second intermediate in the aqueous cleavage of the Si-Si bond of SiH2(OH)-Si(SiH3)2GeH3 (a cluster model of SiGe) by OH⁻, 3 further explicit waters, etchant at 1 mol/L, associative path; at this point: with the bond broken and a new group on the center; B3LYP-D4/C-PCM; interatomic distance r(Si-Si) for the bond to the departing group 4.145 Å
the second intermediate in the aqueous cleavage of the Si-Si bond of SiHF2-SiH3 (a cluster model of silicon) by HF2⁻, 3 further explicit waters, etchant at 1 mol/L, associative path; at this point: adduct; B3LYP-D4/C-PCM; interatomic distance r(Si-Si) for the bond to the departing group 2.400 Å
second intermediate in the aqueous cleavage of the Si-Si bond of Si(SiH3)F2-SiH3 (a cluster model of silicon) by water (helped by HF), 3 further explicit waters, etchant at 1 mol/L, associative path; at this point: with the bond broken and a new group on the center; B3LYP-D4/C-PCM; interatomic distance r(Si-Si) for the bond to the departing group 4.185 Å; Si–O distance to the incoming group 1.619 Å; ∠(new ligand–central atom–leaving group) 44 deg
first transition state in the aqueous cleavage of the Si-Si bond of SiH2(OH)-Si(SiH3)(GeH3)2 (a cluster model of SiGe) by water, 3 further explicit waters, in pure water, direct path with no adduct; at this point: Si-O forms, Si-Si breaks and 2 H transfers; B3LYP-D4/C-PCM; interatomic distance r(Si-Si) for the bond to the departing group 2.772 Å; imag. freq. (abs. value) 85 cm⁻¹; Si-O distance (forming bond) 1.766 Å; attack angle relative to the bond to the leaving group 169 deg